Crystal; Symmetry; Case; Functional; Density of states N(E) averaged over approximately E_F ± 0.4 eV [states/eV per atom]
monoclinic PdHF6; #12; neutral Pd self-interstitial (Pd(i)), cell size N_atoms = 32; HSE06+D3(BJ); 0.210
hexagonal Hf2GeSb; #194; neutral Ge-site vacancy (V(Ge)), cell size N_atoms = 32; TM; 0.509
tetragonal intermetallic WIr8; #139; substitutional Ag impurity at the Ir site (Ag(Ir)) (next to 11 Ir and 1 W), 1 in every 24 substituted; DFT-PBEsol; 0.795
orthorhombic Sr2Au4Ge3Sb; #21; -; WC; 0.376